First-principles data

IrSb on top of Al2O3; r²SCAN (remark: a learned potential made the glass); work function of the separated electrode 4.44 eV; unrelaxed work of adhesion 0.134 J/m²